Computed values

r2SCAN+rVV10 predicts that LaTaN2O (Pmc21) has a hole effective mass (harmonic mean over directions) of 1.370 m0.